Simulation summary

Compound & Space group & Method & Result \\
\hline
sodium hafnate & C2/c & r2SCAN & lowest zone-center optical phonon frequency (negative if imaginary) 97.90 cm⁻¹; average electronic part of the relative permittivity 2.818; polarization-averaged long-wavelength refractive index 1.679 \\
LuAu$_2$In & Fm$\bar{3}$m & HSE06 & calculated electronic band gap 0.0 eV \\